Calculated properties

HSE06 run on Fe substituting for Se in free-standing monolayer 2H-MoSe2 (remark: a hybrid suits the metal reservoir poorly; not checked against measurements) finished: formation energy when neutral (from bcc Fe and solid Se) = 3.21 eV
r²SCAN+rVV10 run on Hf substituting for Zr in free-standing monolayer 1T-ZrSe2 (remark: a lower bound, as the guest's own compounds aren't counted; not checked against measurements) finished: formation energy when neutral (Zr-rich, with Hf from hcp Hf) = 0.09 eV, formation energy when neutral (Se-rich, with Hf from hcp Hf) = -4.40 eV
rev-vdW-DF2 run on Cr on Mo's site beside an adatom of H in free-standing monolayer 2H-MoS2 (remark: a lower bound, as the guest's own compounds aren't counted; not checked against measurements) finished: formation energy when neutral (Mo-rich, with Cr from bcc Cr and H from H2 gas) = 1.85 eV, formation energy when neutral (S-rich, with Cr from bcc Cr and H from H2 gas) = -0.83 eV
HSE06 run on cross-layer V_S–P_S complex in freestanding single-layer 2H-WS2 (remark: a lower bound, as the guest's own compounds aren't counted; not checked against measurements) finished: formation energy when neutral (W-rich, with P from black P) = 2.33 eV, formation energy when neutral (S-rich, with P from black P) = 5.07 eV
HSE06 run on Au on W's site in free-standing monolayer 2H-WSe2 (remark: a lower bound, as the guest's own compounds aren't counted; not checked against measurements) finished: formation energy when neutral (W-rich, with Au from fcc Au) = 5.86 eV, formation energy when neutral (Se-rich, with Au from fcc Au) = 3.91 eV
r²SCAN+rVV10 run on free-standing InSe monolayer with N at the Se site (remark: a lower bound, as the guest's own compounds aren't counted; not checked against measurements) finished: formation energy when neutral (In-rich, with N from N2 gas) = 1.67 eV, formation energy when neutral (Se-rich, with N from N2 gas) = 2.86 eV
r²SCAN+rVV10 run on In substituting for Sn in free-standing monolayer 1T-SnSe2 (remark: not checked against measurements) finished: formation energy when neutral (from solid In and α-Sn) = 0.44 eV
rev-vdW-DF2 run on B substituting for S in free-standing monolayer 1T-HfS2 (remark: depends on the cell's size; not checked against measurements) finished: formation energy when neutral (from α-B and α-S) = 5.23 eV
HSE06 run on free-standing hexagonal BN monolayer with one N atom replaced by OH (remark: not checked against measurements) finished: formation energy when neutral (from O2 gas, H2 gas and N2 gas) = -0.54 eV
HSE06 run on Ag on Pt's site in free-standing monolayer 1T-PtS2 (remark: a hybrid suits the metal reservoir poorly; not checked against measurements) finished: formation energy when neutral (from fcc Ag and fcc Pt) = 3.52 eV
HSE06 run on Ga-site vacancy in a freestanding two-dimensional GaSe monolayer (remark: not checked against measurements) finished: formation energy when neutral (from solid Ga) = 3.14 eV, formation energy when neutral (Ga-rich) = 3.14 eV, formation energy when neutral (Se-rich) = 1.73 eV
HSE06 run on free-standing GaS monolayer with Se at the S site (remark: not checked against measurements) finished: formation energy when neutral (from solid Se and α-S) = 0.16 eV
r²SCAN+rVV10 run on vacancy of Sn beside a vacancy of S in free-standing monolayer 1T-SnS2 (remark: depends on the cell's size; not checked against measurements) finished: formation energy when neutral (from α-Sn and α-S) = 4.46 eV, formation energy when neutral (Sn-rich) = 3.77 eV, formation energy when neutral (S-rich) = 3.08 eV
r²SCAN+rVV10 run on divacancy formed by removing two neighbouring Te atoms from the same plane of a free-standing 2H-MoTe2 monolayer (remark: not checked against measurements) finished: formation energy when neutral (from solid Te) = 4.99 eV, formation energy when neutral (Mo-rich) = 4.32 eV, formation energy when neutral (Te-rich) = 4.99 eV
rev-vdW-DF2 run on Au on Pd's site in free-standing monolayer PdS2 (pentagonal) (remark: a lower bound, as the guest's own compounds aren't counted; not checked against measurements) finished: formation energy when neutral (S-rich, with Au from fcc Au) = 0.78 eV, formation energy when neutral (Pd-rich, with Au from fcc Au) = 1.37 eV
rev-vdW-DF2 run on Br substituting for Se in free-standing monolayer 1T-PtSe2 (remark: a lower bound, as the guest's own compounds aren't counted; not checked against measurements) finished: formation energy when neutral (Pt-rich, with Br from solid Br) = 0.34 eV, formation energy when neutral (Se-rich, with Br from solid Br) = 0.78 eV
r²SCAN+rVV10 run on S_Mo point defect in 1L Janus MoSSe (2H), free-standing (remark: not checked against measurements) finished: formation energy when neutral (from α-S and bcc Mo) = 5.86 eV
rev-vdW-DF2 run on Nb substituting for Hf in free-standing monolayer 1T-HfSe2 (remark: not checked against measurements) finished: formation energy when neutral (from bcc Nb and hcp Hf) = 2.11 eV
rev-vdW-DF2 run on a vacancy of Te beside a vacancy of Te in the same plane in free-standing monolayer 2H-WTe2 (remark: not checked against measurements) finished: formation energy when neutral (from solid Te) = 4.55 eV
rev-vdW-DF2 run on free-standing WSi2N4 monolayer with W at the Si site (remark: not checked against measurements) finished: formation energy when neutral (from bcc W and diamond-structure Si) = 5.13 eV
HSE06 run on N substituting for S in free-standing monolayer 1T-ZrS2 (remark: depends on the cell's size; not checked against measurements) finished: formation energy when neutral (from N2 gas and α-S) = 2.25 eV